Compound, Case, Theory, Transition-state interatomic distance of the Al–N bond made in the reaction [Å], Transition-state interatomic distance of the H–O bond made in the reaction [Å], Transition-state interatomic distance of the H–C bond made in the reaction [Å], "R(N-H) in the transition-state geometry, bond broken [Å]", "R(O-H) in the transition-state geometry, bond broken [Å]", "R(Al-C) in the transition-state geometry, bond broken [Å]"
α-cristobalite SiO2(101) with 4.9 single silanols per nm², "reaction O-AlEt2* + NH3 → O-AlEt(NH2)* + C2H6 (co-reactant's ligand exchange; following O-H* + AlEt3 → O-AlEt2* + C2H6; the grafted Al is bonded to one O and one OH of the surface), 1.63 nm² cell", r2SCAN+rVV10, 1.96, 1.80, 1.36, 1.04, 1.28, 2.09